DFT results

We ran r2SCAN+rVV10 on LaMgSb2 [#129] and found that its magnetisation is 0.041 T and its spin polarisation at Fermi level is 37 %. When KCuCrSe2S [P21/m] is calculated with r2SCAN meta-GGA, the magnetisation is 0.21 T and the spin polarisation at Fermi level is 21 %.